Simulation summary

## RuAgO4 in C2/c
PBEsol+DMFT results
largest paramagnetic-state d-shell local moment at long times: 0.235 Bohr magnetons
largest instantaneous d-electron local moment: 1.673 Bohr magnetons

## Mn3WO6 in R3
PBEsol+DMFT results
largest paramagnetic-state d-shell local moment at long times: 4.832 Bohr magnetons
largest instantaneous d-electron local moment: 4.848 Bohr magnetons

## Sc2Pt9Ni in P4/mmm, gold-on-platinum substitution (Au_Pt) (site 1 of 4), 1 of 18 replaced
PBEsol+DMFT results
largest paramagnetic-state d-shell local moment at long times: 0.497 Bohr magnetons
largest instantaneous d-electron local moment: 1.068 Bohr magnetons

## Cs2CaMnF6 in Fm-3m
PBEsol+DMFT results
largest paramagnetic-state d-shell local moment at long times: 4.921 Bohr magnetons
largest instantaneous d-electron local moment: 4.929 Bohr magnetons

## Ti2Al5 in C2/m
PBEsol+DMFT results
largest paramagnetic-state d-shell local moment at long times: 0.160 Bohr magnetons
largest instantaneous d-electron local moment: 1.656 Bohr magnetons
ratio of the quasiparticle effective mass to the band mass: 1.140

## Rb2NiBr5 in I4mm, (100) facet, 7.4 Å slab
PBEsol+DMFT results
largest paramagnetic-state d-shell local moment at long times: 1.092 Bohr magnetons
largest instantaneous d-electron local moment: 1.428 Bohr magnetons

## MnPd4 in I4/m, (110) facet, 4.3 Å slab
PBEsol+DMFT results
remark: not the ground state
largest paramagnetic-state d-shell local moment at long times: 4.234 Bohr magnetons
largest instantaneous d-electron local moment: 4.296 Bohr magnetons

## CrPdP in P-62m, (10-10) surface, 16.4 Å film
PBEsol+DMFT results
largest paramagnetic-state d-shell local moment at long times: 4.006 Bohr magnetons
largest instantaneous d-electron local moment: 4.145 Bohr magnetons

## Fe3Co2Pt in P-3m1, (10-10) facet, 10.5 Å slab
PBEsol+DMFT results
largest paramagnetic-state d-shell local moment at long times: 2.707 Bohr magnetons
largest instantaneous d-electron local moment: 2.874 Bohr magnetons

## MnCo2Ge in P4/mmm, neutral cobalt on the germanium site (Co_Ge), 32 atoms per supercell
PBEsol+DMFT results
largest paramagnetic-state d-shell local moment at long times: 3.410 Bohr magnetons
largest instantaneous d-electron local moment: 3.588 Bohr magnetons

## FeCr2Se4 in C2/m, (110) facet, 6.8 Å slab
PBEsol+DMFT results
largest paramagnetic-state d-shell local moment at long times: 3.561 Bohr magnetons
largest instantaneous d-electron local moment: 3.768 Bohr magnetons

## VSe (vanadium monoselenide) in P63/mmc
PBEsol+DMFT results
remark: not the ground state
largest paramagnetic-state d-shell local moment at long times: 2.947 Bohr magnetons
largest instantaneous d-electron local moment: 3.097 Bohr magnetons

## TiMnIrSn in F-43m
PBEsol+DMFT results
largest paramagnetic-state d-shell local moment at long times: 0.272 Bohr magnetons
largest instantaneous d-electron local moment: 1.877 Bohr magnetons

## Sr3MnN3 in Cmcm
PBEsol+DMFT results
largest paramagnetic-state d-shell local moment at long times: 2.046 Bohr magnetons
largest instantaneous d-electron local moment: 2.489 Bohr magnetons

## L12 VPt3
PBEsol+DMFT results
largest paramagnetic-state d-shell local moment at long times: 1.363 Bohr magnetons
largest instantaneous d-electron local moment: 2.221 Bohr magnetons

## CaCu7O12 in Im-3
PBEsol+DMFT results
largest paramagnetic-state d-shell local moment at long times: 0.131 Bohr magnetons
largest instantaneous d-electron local moment: 0.986 Bohr magnetons

## Sr2Cu2CoO2S2 in I4/mmm, (100) facet, 5.7 Å slab
PBEsol+DMFT results
largest paramagnetic-state d-shell local moment at long times: 2.690 Bohr magnetons
largest instantaneous d-electron local moment: 2.748 Bohr magnetons

## TaMnGa2 in P4/mmm, neutral gallium on the manganese site (Ga_Mn), 32 atoms per supercell
PBEsol+DMFT results
largest paramagnetic-state d-shell local moment at long times: 3.123 Bohr magnetons
largest instantaneous d-electron local moment: 3.360 Bohr magnetons

## CaPd2Au4 in I4/mmm, (101) facet, 4.2 Å slab
PBEsol+DMFT results
largest paramagnetic-state d-shell local moment at long times: 0.020 Bohr magnetons
largest instantaneous d-electron local moment: 0.592 Bohr magnetons
ratio of the quasiparticle effective mass to the band mass: 1.019

## Zr2TiPdNi3P4 in Pm
PBEsol+DMFT results
largest paramagnetic-state d-shell local moment at long times: 0.104 Bohr magnetons
largest instantaneous d-electron local moment: 1.607 Bohr magnetons
ratio of the quasiparticle effective mass to the band mass: 1.146

## Co2PtNi8 in C2/m
PBEsol+DMFT results
largest paramagnetic-state d-shell local moment at long times: 1.280 Bohr magnetons
largest instantaneous d-electron local moment: 1.764 Bohr magnetons
ratio of the quasiparticle effective mass to the band mass: 2.588

## PtNiPb2O6 in R3
PBEsol+DMFT results
remark: not the ground state
largest paramagnetic-state d-shell local moment at long times: 1.829 Bohr magnetons
largest instantaneous d-electron local moment: 1.885 Bohr magnetons

## KCrSeTe in R3m, (11-20) facet, 5.9 Å slab
PBEsol+DMFT results
largest paramagnetic-state d-shell local moment at long times: 3.646 Bohr magnetons
largest instantaneous d-electron local moment: 3.835 Bohr magnetons

## L21 TiFe2Ga
PBEsol+DMFT results
largest paramagnetic-state d-shell local moment at long times: 0.464 Bohr magnetons
largest instantaneous d-electron local moment: 1.765 Bohr magnetons